Calculated properties

Crystal, Case, Functional, Remark, min. C-H bond distance [Å], Maximum C–H bond length [Å], z − z(top heavy atom of the adsorbate-free surface) [Å]
"hydroxylated monoclinic HfO2(-111), with 2.3 terminal OH and 2.3 bridging OH per nm²", "C atom (in C12H30N4W; bonded to 3 H and N; C-N 1.47 Å; one of 3 alike) of reacted W(NtBu)2(NMe2)2 (turned into C12H31N4OW (with OH from the slab, on Hf and O)), coverage 0.57 per nm²", r²SCAN+rVV10, other products may be lower, 1.09, 1.10, 1.5